Simulation summary

O as an interstitial at the interface of NiGe(010) on Ge(001) (0.78×10¹⁴ per cm²) was studied in DFT (r2SCAN) (remark: another sort of site lies lower; an idealized interface; this method failed its lab check), where its segregation energy (from the interior of Ge) equals -0.45 eV and its segregation energy (from the interior of NiGe) equals -1.63 eV. arsenic substitutional impurity on the silicon site at the interface between Mo(110) and 4H-SiC(0001) (areal density 1.22 × 10¹⁴ cm⁻²) was studied in hybrid DFT (HSE06) (remark: a lone dopant may differ; an idealized interface; the same calculation in r2SCAN failed its lab check on Si and Ge), where its shift of the electron barrier (doped less clean) equals -0.07 eV. Within r2SCAN+rVV10, Si₂N₂O (110) (sinoite structure) with an Ag (111) overlayer (remark: this method failed its lab check) is found to have a work of separation of 1.20 J/m², a work of adhesion (at most twice the metal's surface energy) of 1.20 J/m² and a contact angle of 92 degrees. Within r2SCAN+rVV10 with HSE06 band edges, P-6m2 WC (10-10) on a C2/c LiTa₃O₈ (110) substrate (remark: this method failed a lab check: a barrier's change between two metals on one substrate) is found to have an electron barrier of 0.23 eV and a hole barrier of 4.68 eV. P4/nmm ZrSiS (001) on a Pnma SrGd₂O₄ (001) substrate was studied in r2SCAN+rVV10 with HSE06 band edges (remark: this method failed a lab check: a barrier's change between two metals on one substrate; 4f levels left out), where its electron barrier equals 2.57 eV and its hole barrier equals 2.52 eV. a P6₃/m Sr₃GaN₃ (0001)/P4₁2₁2 TeO₂ (110) heterostructure was studied in r2SCAN+rVV10 with HSE06 band edges, where its valence offset (film less substrate) equals 1.73 eV and its conduction offset (film less substrate) equals -0.97 eV. Within r2SCAN+rVV10, Ti(0001) on TaB(101) (CrB structure) is found to have a spacing of 1.70 Å. Within r2SCAN+rVV10 with HSE06 band edges, Sn (101)/GaTe monolayer (remark: this method failed a lab check: a barrier's change between two contacts, against spectra) is found to have an electron barrier of 0.602 eV and a hole barrier of 1.52 eV. Within r2SCAN+rVV10, a film of Pm-3m HfIr₃ (111) on C2/c Ta₂O₅ (100) is found to have a shortest distance across of 2.05 Å and an interface dipole of -0.48 eV. R3m GeTe(11-20) on Fm-3m HfO2(110) was studied in r2SCAN+rVV10, where its work of separation equals 0.89 J/m², its shortest distance across equals 1.85 Å and its interface dipole equals 2.56 eV. Er3Si5 on ZnSe(001) was studied in r2SCAN with HSE06 band edges (remark: this method failed a lab check: a barrier's change between two contacts on one III–V crystal; this method failed a lab check: a barrier's change between two nitrides or other such compounds on Si or Ge; 4f levels left out), where its electron barrier equals 1.03 eV and its hole barrier equals 1.26 eV. a crystalline TiWC₂ gate electrode on amorphous ZrO₂ was studied in r2SCAN with HSE06 band edges (remark: a learned potential made the glass; doubtful), where its hole barrier equals 3.782 eV. Pm-3m TiIr₃ (100) on a Pnma MoO₃ (100) substrate was studied in r2SCAN+rVV10 with HSE06 band edges (remark: this method failed a lab check: a barrier's change between two metals on one substrate), where its electron barrier equals 0.27 eV and its hole barrier equals 2.93 eV. a P6₃/mmc MoTe₂ (0001)/F-43m GaN (110) heterostructure was studied in r2SCAN+rVV10 with HSE06 band edges, where its valence offset (film less substrate) equals 0.82 eV and its conduction offset (film less substrate) equals -0.97 eV. the Cd₀.₉₃₇₅Mg₀.₀₆₂₅S₀.₅Se₀.₅/Hg₀.₂₅Mg₀.₇₅S₀.₆₂₅Te₀.₃₇₅ heterojunction, (001) orientation, at the in-plane lattice constant of MgSe₀.₈₁₂₅Te₀.₁₈₇₅ was studied in HSE06 with spin–orbit coupling, where its electron barrier from the first layer into the second equals 0.499 eV, its hole barrier from the first layer into the second equals -0.402 eV, its calculated first layer's gap equals 1.778 eV and its calculated second layer's gap equals 1.875 eV. a crystalline Nb₃ZrN₄ gate electrode on amorphous Al₂O₃ was studied in DFT (r2SCAN) (remark: a learned potential made the glass; this method failed its lab check), where its effective work function equals 5.050 eV.